DFT results

HSE06@PBE predicts that a sheet of magnesium chloride (MgCl2) (with the lattice vectors of MgBr2) has a valence band maximum below the vacuum level of 9.17 eV.